A neutral P monovacancy in a sheet of AsP (32-atom host supercell) was studied in DFT-LDA (remark: doubtful: a missing or small moment may come from starting with too little spin, or none), where its work function equals 5.5 eV.